Within r²SCAN+rVV10, rhombohedral FrGeCl3 (R3m, rhombohedral) (remark: without LO-TO splitting) is found to have a maximum zone-center phonon frequency (no LO-TO splitting) of 236 cm^-1.
Within r²SCAN+rVV10, orthorhombic TlGeI3 (Pnma, orthorhombic) (remark: without LO-TO splitting) is found to have a maximum zone-center phonon frequency (no LO-TO splitting) of 170 cm^-1.
Within r²SCAN+U, monoclinic CaWBO5 (C2/c, monoclinic) (remark: has imaginary modes; without LO-TO splitting) is found to have a maximum zone-center phonon frequency (no LO-TO splitting) of 969 cm^-1.
rhombohedral Sr4CoO6 (R-3c, rhombohedral) was studied in r²SCAN+U (remark: without LO-TO splitting), where its maximum zone-center phonon frequency (no LO-TO splitting) equals 520 cm^-1.
Within r²SCAN+rVV10, monoclinic Cs2PuO2Cl4 (C2/m, monoclinic) (remark: without LO-TO splitting) is found to have a maximum zone-center phonon frequency (no LO-TO splitting) of 941 cm^-1.
Within r2SCAN meta-GGA, monoclinic Ag2CO3 (C2/c, monoclinic) (remark: has imaginary modes; without LO-TO splitting) is found to have a maximum zone-center phonon frequency (no LO-TO splitting) of 1399 cm^-1.
antifluorite Na2S (Fm-3m) was studied in r2SCAN meta-GGA (remark: without LO-TO splitting), where its maximum zone-center phonon frequency (no LO-TO splitting) equals 213 cm^-1.
SrPt4As6 (C2/c) was studied in r2SCAN meta-GGA (remark: without LO-TO splitting), where its maximum zone-center phonon frequency (no LO-TO splitting) equals 283 cm^-1.
Within r2SCAN meta-GGA, La2O2(O2) (Immm) (remark: without LO-TO splitting) is found to have a maximum zone-center phonon frequency (no LO-TO splitting) of 868 cm^-1.
Within r²SCAN+rVV10, orthorhombic Sr2InSbS5 (Cmc2_1, orthorhombic) (remark: has imaginary modes; without LO-TO splitting) is found to have a maximum zone-center phonon frequency (no LO-TO splitting) of 360 cm^-1.
orthorhombic BiCrO4 (Cmcm, orthorhombic) was studied in r²SCAN+U (remark: has imaginary modes; without LO-TO splitting), where its maximum zone-center phonon frequency (no LO-TO splitting) equals 857 cm^-1.
Within r2SCAN meta-GGA, monoclinic Ag3BiF8 (P2, monoclinic) (remark: has imaginary modes; without LO-TO splitting) is found to have a maximum zone-center phonon frequency (no LO-TO splitting) of 437 cm^-1.
Within r2SCAN meta-GGA, CdBeSe2 (Pmn21) (remark: without LO-TO splitting) is found to have a maximum zone-center phonon frequency (no LO-TO splitting) of 513 cm^-1.
CsCu2Cl3 (Cmcm) was studied in r²SCAN+rVV10 (remark: has imaginary modes; without LO-TO splitting), where its maximum zone-center phonon frequency (no LO-TO splitting) equals 284 cm^-1.
MgSb2F12 (P-1) was studied in r²SCAN+rVV10 (remark: without LO-TO splitting), where its maximum zone-center phonon frequency (no LO-TO splitting) equals 709 cm^-1.
Within r²SCAN+rVV10, tetragonal CaLa2Se4 (I-42d, tetragonal) (remark: without LO-TO splitting) is found to have a maximum zone-center phonon frequency (no LO-TO splitting) of 189 cm^-1.